| Compound | System | Method | Remark | Binding energy Eb of the carbon 1s level with respect to the vacuum level of the surface without adsorbates (calibrated to one measured line) [eV] |
|---|---|---|---|---|
| silanol-terminated SiO2 (α-cristobalite, (101) face) with 4.9 single ≡Si–OH sites per nm² | C atom (bonded to 3 H and C; one of 8 alike) of intact adsorbed Hf(OiPr)4, at a coverage of 0.61/nm² | HSE06 ΔSCF on r2SCAN+rVV10 geometries | its lab check passed, but had no case like this; at best metastable, as a reacted form is lower | 289.98 |